According to a mean-field microkinetic model on r²SCAN+rVV10//rev-vdW-DF2 (worse than guessing on published processes), Co thermal ALD on Co(0001) with Co(acac)2 as precursor, O2 as first co-reactant and NH3 as second co-reactant (doses: 10 Pa for 2 s then 100 Pa for 10 s then 100 Pa for 10 s, with 5 s purges, acac: acetylacetonate) (remark: this model missed its lab check; the model has no sink for the precursor's carbon, so any that stays limits growth; the precursor may be bound too weakly, as this method favours another spin; saturation is unsure, as dense layers rebuild the surface; self-limited growth) has a net Co growth per cycle (300 °C) of 2.4 atoms/nm² and a net Co growth per cycle (400 °C) of 1.9 atoms/nm².

At the level of a mean-field microkinetic model on r²SCAN+rVV10//rev-vdW-DF2 (worse than guessing on published processes), thermally activated (plasma-free) ALD of CoSi2 on CoSi2(110) exposing both Co and Si, half-cycles in the order CoCl2, SiH3Cl (doses: 10 Pa for 2 s then 100 Pa for 10 s, with 5 s purges) (remark: this model missed its lab check; growth may be false or begin too cold, as the functionals may put it too far downhill; growth from the precursor alone may be false; some by-products' volatility is assumed; saturation is unsure, as dense layers rebuild the surface; unlimited, CVD-like growth from an endless supply of gas; the amount may depend on the film's assumed reach) shows a net Co growth per cycle (300 °C) of 49 atoms/nm², a net Si growth per cycle (300 °C) of 98 atoms/nm², a net Co growth per cycle (400 °C) of 48 atoms/nm² and a net Si growth per cycle (400 °C) of 97 atoms/nm².